Calculations on a (100) film of BaGaAlTe4 (about 8 Å thick (on the ordered crystal's own axes), with Se for the outermost Te) with r2SCAN yield a calculated E_g of 2.45 eV.
Calculations on orthorhombic Sr₃In₂P₄(001) surface (No. 58) (d_slab = 6.4 Å) with HSE06 yield a calculated E_g of 0.61 eV.
Calculations on TaSiTe (P4/nmm) with HSE06+D3(BJ) yield a calculated E_g of 0.00 eV.
Calculations on ScAg3Zn8 (P3m1) with HSE06 yield a calculated E_g of 0.00 eV.